Calculated properties

We ran harmonic transition-state theory on r²SCAN+rVV10//rev-vdW-DF2 on the reaction MoCp(CO)(NO)* → MoCp(NO)* + CO* on Mo(110) (remark: the same calculation in rev-vdW-DF2 missed its lab check on barriers) and found that its log10 kf(200 °C) in s⁻¹ is 2.4, its log10 kf(300 °C) in s⁻¹ is 4.3, its log10 kf(400 °C) in s⁻¹ is 5.7 and its log10 of the backward rate constant in site⁻¹ s⁻¹ at 300 °C and unit coverages is 10.5.
When a polar orthorhombic Hf0.5Zr0.5O2(001) thin film (space group Pca2_1) with silicon-terminated CoSi2(001) top and bottom electrodes shorted together (ordered-alloy film of 6 cation layers, fluorite-structure CoSi2 strained to the film lattice, monodomain with sharp interfaces, polarization relative to the cubic fluorite phase) is calculated with r²SCAN+rVV10 (remark: not checked against measurements), the principal strain ε_min of the electrode constrained to the film lattice (negative if compressive) is -5.1 % and the upper principal value of the electrode's lattice-mismatch strain when fitted to the film (positive if stretched) is -1.2 %.
When an inhibitor layer of benzotriazole (bound by benzotriazole → C6H4N3* + ½ H2) on pristine TiN(100) (1.78 nm² surface unit cell, packing density 0.6 molecules/nm²) is calculated with r²SCAN+rVV10 (remark: its electronic state is in doubt), the surface work function is 3.25 eV.
We ran scalar-relativistic MP2 on an isolated pair of neutral W and Pb atoms (lowest electronic state found, spin-unrestricted) (remark: less sure, as one determinant describes the pair poorly; unlike r2SCAN's) and found that its Nα − Nβ at R = 2 Å is 2.
We ran DFT-HSE06 on a substitutional As impurity at the Zr site (As_Zr) in m-ZrO2 (charge -2, spin 1/2, about C1 symmetry, nucleus: Zr with 7 O at 2.06 to 2.28 Å, 3.16 Å from the atom with the most spin) (remark: this charge is never the stable one) and found that its ⁹¹Zr nuclear quadrupole coupling constant (NQCC) is -21.5 MHz, its η is 0.76, its atomic spin population (Voronoi partitioning) is 0.013 electrons and its d contribution to the site's PAW-sphere spin magnetisation is 0.007 electrons.
When gaseous SiH(NHMe) (name: hydrido(methylamido)silicon) is calculated with ωB97M-V//ωB97X-D3(BJ) (remark: not checked against measurements; more diffuse functions might bind the anion more; the ion is at best metastable), the adiabatic electron affinity (EA_a) is -0.12 eV and the anion vertical detachment energy is 0.10 eV.
We ran RPBE on r²SCAN+rVV10 geometries on a tetragonal BaTiO3(001) film (space group P4mm) between two short-circuited RuO2-terminated SrRuO3(001) electrodes (17 cation planes thick, ending in BaO, cubic perovskite SrRuO3 strained to fit the film, abrupt single-domain model, with Pb in place of all the outermost cations at its top interface) (remark: not checked against measurements; sensitive to spin; a band edge may be pinned at the Fermi level; a band edge is near the Fermi level in r2SCAN+rVV10, so carriers may spill into the film; such voltages were far off in lab checks, mostly with the wrong sign) and found that its built-in potential Vbi (n-type Schottky barrier at the top electrode minus that at the bottom, at D = 0) is -0.06 V.
When Er on C's site in 4H-SiC [P63mc] (4H polytype, quasi-cubic (k) C site, charge +2, 1 unpaired electron, Er relaxed off the site, no free-carrier scattering, 1e20 defects/cm³, 300 K, relaxation-time approximation) is calculated with r²SCAN + T-matrix and Boltzmann transport (remark: this method missed its lab check on dopants that give free carriers; the defect's scattering is probably a little low; leaves out scattering by the defect's spin or reorientation), the upper cutoff frequency for 50% of the cumulative phonon thermal conductivity is 2.6 THz and the phonon mean-free-path threshold below which 50% of heat conduction occurs is 110 nm.
We ran harmonic transition-state theory on rev-vdW-DF2 on the elementary step Si2H6* + Cl* → SiH3SiH2* + HCl* on hexagonal MoSi2(10-11) with Si termination (remark: this method missed its lab check on barriers; a bond is so stretched that an adsorbate may be little more than its pieces) and found that its log10 of the backward rate constant in site⁻¹ s⁻¹ at 300 °C and unit coverages is 1.6.
We ran HSE06 on r²SCAN geometries on an O atom (bonded to 1 In and 3 Zn; 3.89 Å from the defect) at interstitial H (charge +1; as a hydroxyl; nearest metals Zn at 2.5 Å, In at 2.6 Å, Ga at 2.7 Å, In at 2.8 Å and Zn at 2.9 Å) in amorphous In-Ga-Zn oxide (In:Ga:Zn = 1:1:4) (remark: such values missed their lab check; a learned potential made the glass) and found that its ¹⁷O QCC (C_Q) is -1.47 MHz.
We ran r²SCAN+rVV10 on Hf(NMe2)4 adsorbed on Ge(100)-(2×1), with one H on each dimer atom (coverage 0.78 per nm², intact) and found that its shortest non-bonded adsorbate Hf to surface H distance is 3.08 Å.
We ran DFT-r2SCAN on an O atom (bonded to 2 In and 1 Ga; 3.35 Å from the defect) at interstitial H (charge +1; as a hydroxyl; nearest metals In at 2.6 Å, In at 2.6 Å, In at 3.0 Å, Ga at 3.0 Å and Zn at 3.3 Å) in low-density a-InGaZnO4 model with ρ = 4.75 g·cm⁻³ (remark: such values missed their lab check; a learned potential made the glass) and found that its ¹⁷O QCC (C_Q) is 4.53 MHz and its quadrupole asymmetry parameter η is 0.21.